Simulation summary

Q: What does r2SCAN+rVV10 give for a surface In atom (bonded to 5 O, and to N of the adsorbate; 1.0 Å below the adsorbate-free surface's top heavy atom; one of 2 alike) beside intact adsorbed SiMe2(NMe2)2 on bixbyite In2O3 exposing an adsorbate-free (111) plane (adsorbate coverage of 0.56 per nm²)?
A: The length of the shortest indium–oxygen bond is 2.08 Å, the distance from In to its farthest bonded O neighbor is 2.30 Å and the In–N bond length to the adsorbate is 2.45 Å.

Q: What does r2SCAN+rVV10 give for a surface In atom (bonded to 5 O; 3.8 Å below the adsorbate-free surface's top heavy atom) beside the adsorbed product of the step O-H* + O-AlMeCl* → (O)2AlCl* + CH4 (earlier: AlMe2Cl monomer binds at O-H and loses Me as CH4) on amorphous InGaZnO4 surface with OH at an areal density of 6.9 nm⁻² (adsorbate coverage of 0.86 per nm²) (remark: one small patch, and a learned potential made the glass; the surface is metastable, as it has a lower form; the product may have lower forms)?
A: The length of the shortest indium–oxygen bond is 2.08 Å and the distance from In to its farthest bonded O neighbor is 2.28 Å.